Computed values

monoclinic ZrO₂ in P2₁/c, monoclinic, chlorine–magnesium complex (Cl(O)–Mg(Zr)), charge 0, spin 1/2, on the O site with 3 Zr at a mean 2.09 Å, about C1 symmetry by DD-PBE0 on HSE06 geometries (remark: this charge is never the stable one) → integrated spin density summed over all Cl sites 0.11 electrons, integrated spin density summed over all Mg sites 0.00 electrons, integrated spin density summed over all O sites 0.91 electrons, integrated spin density summed over all Zr sites -0.02 electrons